At the DD-r2SCAN level, Cr_La in hexagonal lanthana (space group P-3m1) (total magnetic moment 2 μB for q = +1 and 3 μB for q = 0) (remark: the host also self-traps holes; from an extrapolated curve; such barriers missed their lab check, and real ones can be far lower) shows a classical hole capture barrier at charge 0 from the configuration coordinate diagram of 0.36 eV. At the HISS level, Ag on Ge's site in rutile GeO2 (space group P42/mnm) (net spin 2 μB at charge -1 and 1 μB at charge -2) (remark: the carrier changes its orbital on the way; from an extrapolated curve; such barriers missed their lab check, and real ones can be far lower) shows a classical activation energy for electron capture at charge -1, from the CC diagram of 0.07 eV. According to DD-r2SCAN, a nearest-neighbor Ti_Si–H_i pair in 4H-silicon carbide (space group P6_3mc) (cubic-like Si lattice site (k), N↑ − N↓ = 1 at charge 0 and 0 at charge -1 (moments in μB), local-minimum but not lowest-energy structure at charge 0) (remark: one charge is never the lowest (negative U); such barriers missed their lab check, and real ones can be far lower) has a classical activation energy for electron capture at charge 0, from the CC diagram of 2.06 eV, a classical hole capture barrier at charge -1 from the configuration coordinate diagram of 0.30 eV and a hole capture barrier from Marcus theory (initial charge state -1) of 0.09 eV. According to r²SCAN, a nearest-neighbor Lu_Hf–V_O pair in monoclinic hafnia (on O bonded to 3 Hf at 2.08 Å on average, magnetization 0 μB per cell at charge +1 and 1 μB per cell at charge 0, not the lowest-energy form at charge 0) (remark: from an extrapolated curve; such barriers missed their lab check, and real ones can be far lower) has a classical activation energy for electron capture at charge +1, from the CC diagram of 0.01 eV. At the DD-r2SCAN level, a nearest-neighbor Fe_Ga–F_i pair in α-gallium(III) nitride (M_tot = 3 μ_B at q = +1, M_tot = 4 μ_B at q = 0, metastable state at q = 0) (remark: the same atoms are lower as another defect; may be a broken-symmetry spin state; the pair isn't bound at some charges; from an extrapolated curve; such barriers missed their lab check, and real ones can be far lower) shows a classical activation energy for electron capture at charge +1, from the CC diagram of 1.87 eV, a non-radiative electron-capture barrier by Marcus theory, starting from charge state +1 of 2.31 eV, a classical hole capture barrier at charge 0 from the configuration coordinate diagram of 0.02 eV and a hole capture barrier from Marcus theory (initial charge state 0) of 0.02 eV. At the HISS level, a nearest-neighbor La_Zr–V_O pair in HZO (space group Pc) (O site, CN = 1 Hf + 2 Zr, ⟨d⟩ = 2.11 Å, M = 1 μB (q = 0) and 0 μB (q = -1)) (remark: such barriers missed their lab check, and real ones can be far lower) shows a classical activation energy for electron capture at charge 0, from the CC diagram of 0.05 eV and a non-radiative electron-capture barrier by Marcus theory, starting from charge state 0 of 0.04 eV. According to DD-r2SCAN, N_O in anatase titania (space group I4_1/amd) (total magnetic moment 1 μB for q = 0 and 0 μB for q = -1) (remark: one charge is never the lowest (negative U); the host also self-traps holes; such barriers missed their lab check, and real ones can be far lower) has a classical hole capture barrier at charge -1 from the configuration coordinate diagram of 0.16 eV and a hole capture barrier from Marcus theory (initial charge state -1) of 0.12 eV. According to DD-r2SCAN, Pt_Zr in baddeleyite (zirconium dioxide) (M_tot = 1 μ_B at q = -1, M_tot = 0 μ_B at q = -2, metastable state at q = -2) (remark: one charge is never the lowest (negative U); the host also self-traps holes; such barriers missed their lab check, and real ones can be far lower) has a classical hole capture barrier at charge -2 from the configuration coordinate diagram of 2.30 eV and a hole capture barrier from Marcus theory (initial charge state -2) of 1.84 eV.